CdMg2O6Zn3 (P3m1), biaxial ε∥ = +1.6%, (10-10) plane by MACE-MPA-0 (machine-learned potential) -> volume 11 Å³ per atom
F6HgRbSc (P312) by DD-r2SCANH+SOC -> theoretical band gap 8.7 eV
CsF6HgY (P312), +2% [0001] uniaxial strain by r²SCAN -> theoretical smallest direct gap 4.066 eV
Ag2BeGeS4 (I-4) by GGA-PBEsol -> volume 19 Å³ per atom
β-gallium nitride, +1.5% shear deformation between [110] and [001] by r²SCAN -> mean distance to the nearest neighbour 1.942 Å, shortest distance from Ga to its first shell of neighbours 1.942 Å, longest distance from Ga to its first shell of neighbours 1.954 Å
Se6Sn2Ti (R-3) by DFT-LDA (remark: doubtful: it relaxed to a cell whose proportions differ from the given one's by over 8%) -> lowest optical phonon at the zone centre (negative if imaginary) 44.06 cm⁻¹
BaIr2Sb2 (I4/mmm) by DFT-LDA -> formation energy -0.4 eV per atom
Ag2HgGeS2Te2 (C2) by r²SCAN -> electron effective mass 0.07 electron masses